Crystal; Symmetry; Case; Method; Remark; Theoretical VBM–CBM gap [eV]
Pd3Bi; Pmma; -; HSE12; -; 0.00
tetragonal scheelite bismuth vanadate; -; -; RS-DDH; -; 3.50
LiFeAl2O6 (010); C2/m, monoclinic; d_slab = 16.8 Å; HISS; not the ground state; 3.00
Y2CF2; -; (11-20) surface slab, approximately 7 Å thick, indexed in the unit cell of the ordered structure; r2SCAN; -; 1.48
Fe8Ir; C2/m, monoclinic; -; PBEsol; -; 0.00
VPd3Cu2 (101); P4/mmm, tetragonal; d_slab = 13.2 Å; r2SCAN; -; 0.00
Mg2HgZnTe4; P3m1; (11-20) surface, 6.7 Å film; SG4; -; 1.90
YScIr6B; F-43m; -; r2SCAN; -; 0.00
LaFeIrSi2 (100); I-4m2, tetragonal; d_slab = 12.2 Å; PBEsol; -; 0.00
CdHg2SeTe2 (100); Imm2, orthorhombic; d_slab = 6.8 Å; PBEsol; -; 0.73
MgZr2; -; (10-11) surface slab, thickness: approx. 14 Å; r2SCAN; -; 0.00
CoPt2; I4/mmm; (110) surface, 9.6 Å film; HSE06; -; 0.00
Hf2Pt3S7Se3; Cm, monoclinic; -; HSE06+D3(BJ); -; 1.31
TiSn2S2Te3Se; Cm, monoclinic; -; HSE06+D3(BJ); -; 0.00
Nb2Ru (001); I4/mmm, tetragonal; d_slab = 4.8 Å; optB88-vdW; -; 0.00
InRhF6; C2/m, monoclinic; two-dimensional crystal, thickness of 2 layers; r2SCAN-L; -; 1.86
ZrRhPdAl; I-4m2, tetragonal; -; r2SCAN; -; 0.00
La2Au3CuAl4; P-4m2; -; HSEsol; -; 0.00
MgY6Ru5 (001); Immm, orthorhombic; d_slab = 21.6 Å; r2SCAN+SOC; -; 0.00
RhCo3Pt; -; (11-20) surface slab, t ≈ 8 Å, outermost Rh atoms replaced with Ni; HSE06; -; 0.00
AgSn2Bi (001); Cmcm, orthorhombic; d_slab = 12.8 Å; PBEsol; -; 0.00
BaCaSnSb2; C2, monoclinic; -; PBEsol; -; 0.00
La6SeSO6; R3, rhombohedral; -; HSE06; -; 0.81
LuVO3 (100); Pnma, orthorhombic; d_slab = 11.1 Å; HSEsol; -; 2.34
BaPdAg2 (10-10); R-3m, rhombohedral; d_slab = 8.0 Å; HSEsol; -; 0.00
Co2PtPd; P4/nmm; (100) surface, 4.0 Å film; HSE06; -; 0.00
PbMn2I6; C2/m, monoclinic; -; HSE06+D3; -; 3.46
MgCd2Zn2S5; Imm2, orthorhombic; -; HSE06; -; 2.75
V2WCr3 (100); Cmmm, orthorhombic; d_slab = 6.2 Å; PBEsol; -; 0.00
PdZnIn4; P4/mmm; -; HSE06; -; 0.00
Hf3TiS5Se3; Cm; sheet, 2 layers; HSEsol; -; 1.10
Ti4Nb4Zn (100); I4/mmm, tetragonal; d_slab = 4.7 Å; LDA; -; 0.00